Computed values

monoclinic Li2CuTaO4 (space group P2/c) | r2SCAN meta-GGA | net magnetic moment: 0.00 μB per atom
LiBaP (space group P63/mmc) | r2SCAN+rVV10 | volume: 25.4 Å³ per atom